Computed values

Calculations on Ni6Ga2B (space group #225) with r²SCAN yield a ⟨q_Bader⟩(Ni) of -0.13 e, a ⟨q_Bader⟩(Ga) of 0.48 e and a ⟨q_Bader⟩(B) of -0.17 e.
With r²SCAN+rVV10, we obtain for Sr2MnZrSe5 (space group #36) a ⟨q_Bader⟩(Sr) of 1.52 e, a ⟨q_Bader⟩(Mn) of 1.07 e, a ⟨q_Bader⟩(Zr) of 2.06 e and a ⟨q_Bader⟩(Se) of -1.23 e.
Calculations on CaAgAu2 (space group #59) with r²SCAN yield a ⟨q_Bader⟩(Ca) of 1.42 e, a ⟨q_Bader⟩(Ag) of -0.02 e and a ⟨q_Bader⟩(Au) of -0.70 e.
Calculations on Y2AgGa9 (space group #123) with r²SCAN yield a ⟨q_Bader⟩(Y) of 1.51 e, a ⟨q_Bader⟩(Ag) of -0.25 e and a ⟨q_Bader⟩(Ga) of -0.31 e.
With r²SCAN, we obtain for Fe12N5 (space group #162) a ⟨q_Bader⟩(Fe) of 0.62 e and a ⟨q_Bader⟩(N) of -1.49 e.
With r²SCAN, we obtain for Ba2MgGa7 (space group #115) a ⟨q_Bader⟩(Ba) of 1.19 e, a ⟨q_Bader⟩(Mg) of 1.43 e and a ⟨q_Bader⟩(Ga) of -0.54 e.
With r²SCAN, we obtain for CaIr2Al2 (space group P4/mbm) a ⟨q_Bader⟩(Ca) of 1.29 e, a ⟨q_Bader⟩(Ir) of -2.61 e and a ⟨q_Bader⟩(Al) of 1.97 e.
With r²SCAN+U, we obtain for Cr(SO4)2 (space group #1) a ⟨q_Bader⟩(Cr) of 2.14 e, a ⟨q_Bader⟩(S) of 4.09 e and a ⟨q_Bader⟩(O) of -1.29 e.
With r²SCAN, we obtain for YAu4Al3 (space group #123) a ⟨q_Bader⟩(Y) of 1.77 e and a ⟨q_Bader⟩(Au) of -1.49 e.
With r²SCAN, we obtain for Sc6AsTe3Se2 (space group #12) a ⟨q_Bader⟩(Sc) of 1.56 e, a ⟨q_Bader⟩(As) of -2.07 e, a ⟨q_Bader⟩(Te) of -1.36 e and a ⟨q_Bader⟩(Se) of -1.61 e.
With r²SCAN, we obtain for Y3ZrPd12 (space group #123) a ⟨q_Bader⟩(Y) of 1.73 e, a ⟨q_Bader⟩(Zr) of 1.82 e and a ⟨q_Bader⟩(Pd) of -0.58 e.
Calculations on CaMg3Zn3 (space group P63/m) with r²SCAN yield a ⟨q_Bader⟩(Ca) of 1.32 e, a ⟨q_Bader⟩(Mg) of 1.20 e and a ⟨q_Bader⟩(Zn) of -1.64 e.
Calculations on Cs2AgBiBr6 double perovskite with r²SCAN+rVV10 yield a ⟨q_Bader⟩(Cs) of 0.88 e, a ⟨q_Bader⟩(Ag) of 0.56 e, a ⟨q_Bader⟩(Bi) of 1.48 e and a ⟨q_Bader⟩(Br) of -0.63 e.
With r²SCAN, we obtain for Ra3Rh(CN)3 (space group #176) a ⟨q_Bader⟩(Ra) of 1.49 e, a ⟨q_Bader⟩(Rh) of -0.37 e, a ⟨q_Bader⟩(C) of 0.31 e and a ⟨q_Bader⟩(N) of -1.68 e.
Calculations on Sc2Zr3Sn4 (space group #14) with r²SCAN yield a ⟨q_Bader⟩(Sc) of 1.47 e, a ⟨q_Bader⟩(Zr) of 1.16 e and a ⟨q_Bader⟩(Sn) of -1.60 e.
Calculations on TbHSe (space group #187) with r²SCAN yield a ⟨q_Bader⟩(Tb) of 1.83 e, a ⟨q_Bader⟩(H) of -0.61 e and a ⟨q_Bader⟩(Se) of -1.22 e.